Simulation summary

When Bi₈In₃IrTa₄O₂₇S (P1) is calculated with HSE06, the formation energy is -1.75 eV per atom.
When BaO₂ (P4₂/mnm) is calculated with r2SCAN, the formation energy is -2.02 eV per atom. When BaO2 (I4/mmm) is measured, the formation enthalpy is -2.196 eV/atom (single crystal, 298 K).